DFT results

- Cs2 I5 In1 [P4/mmm]: HSE06 calculated energy gap 1.72 eV
- Al2 Ni1 Ru2 [I4mm], -1.2% strain applied along the [001] axis: PBEsol calculated energy gap 0.00 eV
- Ru, under biaxial strain of -1.6% in the (0001) plane: sX-LDA calculated energy gap 0.00 eV; vs expt.: unstrained Ru (hexagonal, P63/mmc): band gap 0 eV (a metal, no gap)
- Mg4Zn3CdSe8 [C2], +1.5% uniaxial strain along [001]: r2SCAN0 calculated energy gap 3.82 eV